Calculated properties

Task: estimate the transition-state theory on optB88-vdW//r2SCAN+rVV10 (no better than guessing on published processes) result for the initial uptake of Mo(CO)6 with no inhibitor on pristine W(110) compared with an amorphous Si$_{3}$N$_{4}$ surface carrying 4.3 NH$_{2}$ and 4.3 NH groups per nm² (under 10 Pa of precursor) (remark: r2SCAN+rVV10 missed its lab check on sticking probabilities; first steps on ideal surfaces, not a film's selectivity; one patch of a glass that a learned potential made; the slab has a lower form; this approach missed its lab check on selectivity; uptake on W(110) may be too high).
Answer: log10 of the uptake rate on W(110) over that on Si3N4 (150 °C) 10.4, log10 of the uptake rate on W(110) over that on Si3N4 (250 °C) 9.2 and log10 of the uptake rate on W(110) over that on Si3N4 (350 °C) 8.4